DFT results

Q: What does DFT-r2SCAN give for Y₆MoO₁₂ [R-3, no. 148]?
A: The orientationally averaged static dielectric constant ε(0) is 26.7, the average polar phonon energy is 69 meV and the average phonon energy is 42 meV.

Task: estimate the DFT-r2SCAN result for HfGeO4 [I41/a].
Answer: orientationally averaged static dielectric constant ε(0) 16.0, average polar phonon energy 72 meV and average phonon energy 51 meV

Task: estimate the DFT-r2SCAN result for Mg2OS [Pmmn].
Answer: orientationally averaged static dielectric constant ε(0) 14.3, average polar phonon energy 57 meV and average phonon energy 39 meV

Task: estimate the DFT-r2SCAN result for ordered Mg₀.₅Cd₀.₅Se [P-4m2, no. 115].
Answer: orientationally averaged static dielectric constant ε(0) 8.0, average polar phonon energy 30 meV and average phonon energy 20 meV